rhombohedral CoNi₂Cu (R3m) by PET-OMat-S (machine-learned potential) → incompressibility 187 GPa
L12 ScPd₃ by GGA-PBE → incompressibility 147 GPa
orthorhombic TiSiO₄ (Cmmm) by GGA-PBEsol → incompressibility 257 GPa
rhombohedral SrNb₃O₆ (R3m) by MACE-MPA-0 (machine-learned potential) → incompressibility 146 GPa
pyrite-type MgTe2 (Pa-3) by GGA-PBE → incompressibility 38 GPa
rhombohedral GdYPt₂Bi₂ (R3m) by PET-OMat-S (machine-learned potential) → incompressibility 84 GPa
cubic Sr (Fm-3m) by rev-vdW-DF2 (remark: doubtful: differences from other cells or methods may come from unequal k-meshes, smearings or other settings) → incompressibility 12 GPa [expt.: bulk modulus = 12.1 GPa]
FeAsO4 (Cmcm) by PET-OMat-S (machine-learned potential) → incompressibility 85 GPa
monoclinic ordered Hg₀.₅Zn₀.₅S₀.₇₅Se₀.₂₅ (Pm) by GGA-PBE → incompressibility 54 GPa
rhombohedral ordered In₀.₇₅Al₀.₂₅N (R3m) by GGA-PBEsol → incompressibility 147 GPa
tetragonal ordered Zn₀.₅Cd₀.₅O (P4/mmm) by PET-OMat-S (machine-learned potential) → incompressibility 137 GPa
rhombohedral ordered Hf₀.₂₅Zr₀.₇₅O₂ (R-3m) by MACE-MPA-0 (machine-learned potential) → incompressibility 235 GPa
orthorhombic BiSbN₂Cl₂ (Cmmm) by SevenNet-l3i5 (machine-learned potential) → incompressibility 89 GPa
monoclinic ScSbSeTe₂ (Cm) by PET-MAD-S 1.6+D3(BJ) (machine-learned potential) → incompressibility 34 GPa
orthorhombic CdHgZnS₃ (Imm2) by GGA-PBEsol → incompressibility 66 GPa
B2 MgAg by r²SCAN → incompressibility 72 GPa [expt.: bulk modulus = 68.6 GPa (beta', single crystal, 77 K, from single-crystal elastic constants)]